First-principles data

Within PBE, Al1 O6 Sc3 in No. 8 (+1.6% axial strain along [010] at fixed cross-section) is found to have an average electron effective mass of 1.69 m0.
Within PBE, MgZn5O6 in P3m1 (+2% biaxial strain in the (0001) plane, other dimensions held) is found to have an average electron effective mass of 0.20 m0.
ordered Ga<sub>1.5</sub>Al<sub>0.5</sub>O<sub>3</sub> in No. 8 (under uniaxial strain of -1.6% in the [010] direction) was studied in PBEsol+D3, where its average electron effective mass equals 0.26 m0.
Within r²SCAN+D3(BJ), Ca2SbTaO6 in I4/m is found to have an average electron effective mass of 0.57 m0.
Within RPBE, a 2D sheet of Cl1 In2 Sb1 is found to have an average electron effective mass of 0.25 m0.
As2 B5 P3 in No. 160 ((0001) plane strained biaxially by +3%, remaining dimensions unchanged) was studied in r2SCAN, where its average electron effective mass equals 0.34 m0.
A sheet of Hf3S4Se2 was studied in GLLB-SC (remark: doubtful), where its average electron effective mass equals 0.44 m0.
Al1 Ga5 N6 in No. 8 (biaxial ε<sub>∥</sub> = +1.5%, (100) plane) was studied in PBE, where its average electron effective mass equals 0.17 m0.
Within PBE+D3(BJ), Ag1 O1 Rb1 in No. 129 is found to have an average electron effective mass of 0.68 m0.
Within r2SCAN, Al4 As2 P1 Sb1 in No. 25 ((001) plane strained biaxially by +3%, remaining dimensions unchanged) is found to have an average electron effective mass of 0.27 m0.
C2 Ca1 O6 Sr1 in No. 26 ((001) plane strained biaxially by +2.25%, remaining dimensions unchanged) was studied in LDA, where its average electron effective mass equals 1.02 m0.
Within LDA, Al1 In1 N3 Y1 in No. 156 is found to have an average electron effective mass of 0.42 m0.
Cs1 Lu1 O6 Ti2 in No. 38 (under 1.5 GPa) was studied in r2SCAN, where its average electron effective mass equals 1.71 m0.
TeMoO6 in P4/mbm (at 20 GPa) was studied in LDA (remark: doubtful), where its average electron effective mass equals 0.15 m0.
Al2S2Te in I41md (on the lattice of Ga2S2Te) was studied in TPSS, where its average electron effective mass equals 0.60 m0.
Al1 Nb1 O4 in No. 44 ((001) plane strained biaxially by +3%, remaining dimensions unchanged) was studied in GLLB-SC (remark: doubtful), where its average electron effective mass equals 1.99 m0.